{"formula": "Ag4Al5", "sg": "P-1", "case": "(100) surface, 8.1 Å film", "xc": "EAM (force field)", "surface energy [J/m2]": 1.15}
{"formula": "orthorhombic Ti6Ru5Ir(001) surface", "sg": "Immm, #71", "case": "6.5 Å film", "xc": "DFT-HSE06", "remark": "doubtful: it includes the strain energy of another functional's geometry", "surface energy [J/m2]": 2.97}
{"formula": "tetragonal CaSc4Ga5(101) surface", "sg": "P4/mmm, #123", "case": "9.9 Å film", "xc": "DFT-r2SCAN", "surface energy [J/m2]": 1.37}
{"formula": "tetragonal ordered Ba0.25Ca0.75Se(110) surface", "sg": "P4/mmm, #123", "case": "12.2 Å film", "xc": "DFT-HSE06", "surface energy [J/m2]": 0.27}
{"formula": "hexagonal Nb4B2SnAs(11-20) surface", "sg": "P-6m2, #187", "case": "6.6 Å film", "xc": "SOGGA", "remark": "doubtful: it includes the strain energy of another functional's geometry", "surface energy [J/m2]": 2.88}
{"formula": "tetragonal Ti8Ta(110) surface", "sg": "I4/mmm, #139", "case": "12.2 Å film", "xc": "PET-OMat-S (machine-learned potential)", "surface energy [J/m2]": 1.38}
{"formula": "Ti5MoRu4", "sg": "P4/mmm", "case": "(110) surface, 8.6 Å film", "xc": "MACE-MPA-0 (machine-learned potential)", "surface energy [J/m2]": 2.39}
{"formula": "Sr2RhGa6", "sg": "P-3m1", "case": "(10-10) surface, 20.8 Å film", "xc": "PET-MAD-S 1.6 (machine-learned potential)", "surface energy [J/m2]": 0.57}
{"formula": "Ta", "sg": "Im-3m", "case": "(311) surface, 4.5 Å film", "xc": "DFT-HSE06", "remark": "doubtful: it includes the strain energy of another functional's geometry", "surface energy [J/m2]": 2.93, "measured": "Ta (Im-3m): mean surface energy = 2.5 J/m² (at the melting point)"}
{"formula": "tetragonal SrRh2Al2(100) surface", "sg": "P4/nmm, #129", "case": "8.6 Å film", "xc": "DFT-r2SCAN", "surface energy [J/m2]": 1.35}
{"formula": "TiV2Ir", "sg": "Ama2", "case": "(110) surface, 5.9 Å film", "xc": "DFT-PBEsol", "surface energy [J/m2]": 3.13}
{"formula": "tetragonal Zr3Ti2Zn(110) surface", "sg": "P4/mmm, #123", "case": "4.3 Å film", "xc": "DFT-r2SCAN", "surface energy [J/m2]": 1.50}